Computed values

ωB97M-V//ωB97X-D3(BJ) gives the vapor-phase conversion of RhCl(CO) into RhH2Cl(CO) via H2 oxidative addition (remark: spin-contaminated) an Eckart transmission coefficient at 100 °C for the highest-energy transition state of the singlet path of 1, an Eckart transmission coefficient at 200 °C for the highest-energy transition state of the singlet path of 1, an Eckart transmission coefficient at 300 °C for the highest-energy transition state of the singlet path of 1 and an Eckart transmission coefficient at 400 °C for the highest-energy transition state of the singlet path of 1. ωB97M-V//ωB97X-D3(BJ) (ωB97X-V for some structures) predicts that the gas-phase reaction MoOF4 + SiH(OSiH3)3 → MoH(O)F3 + SiF(OSiH3)3 (second reactant: a molecular model of a hydride; surface modeled: silica) has an Eckart transmission coefficient for the highest-energy transition state at 100 °C of 1, an Eckart transmission coefficient for the highest-energy transition state at 200 °C of 1, an Eckart transmission coefficient for the highest-energy transition state at 300 °C of 1 and an Eckart transmission coefficient for the highest-energy transition state at 400 °C of 1.